DFT results

AlHCl* dissociation to AlCl* + H* at the (110) surface of tungsten
functional: r2SCAN+rVV10//rev-vdW-DF2
remark: this method puts whole depositions too far uphill
reaction energy at infinite separation of the adsorbed species: -0.21 eV

CH₃CH* dissociation to CH₂CH* + H* at the (321) surface of molybdenum
functional: RPBE//rev-vdW-DF2
remark: not checked against measurements
reaction energy at infinite separation of the adsorbed species: -0.59 eV

amorphous TiO2 with 4.1 OH per nm², reaction O-H* + Ru(EtCp)2 → O-Ru(EtCp)* + EtCpH (Ru(EtCp)2 = bis(ethylcyclopentadienyl)ruthenium) at a full inhibitor layer of bis(dimethylamino)dimethylsilane (bound by SiMe2(NMe2)2 + H* → SiC4H12N* + C2H7N; 2.0 per nm²), 1.46 nm² cell
functional: rev-vdW-DF2//r2SCAN+rVV10
remark: not checked against measurements; one patch of a glass that a learned potential made
reaction energy from the separated reactants to the adsorbed products: 1.14 eV
overall energy change of reaction from isolated reactants to isolated products: 1.92 eV

bare Ru(0001) slab, reaction MoCl5 → MoCl4* + Cl* at a full inhibitor layer of aniline (bound by aniline → C6H6N* + ½ H2; 1.9 per nm²), 1.57 nm² cell
functional: r2SCAN+rVV10
remark: not checked against measurements; other bonds change too; the inhibitors move aside, over an unknown barrier
reaction energy from the separated reactants to the adsorbed products: -5.13 eV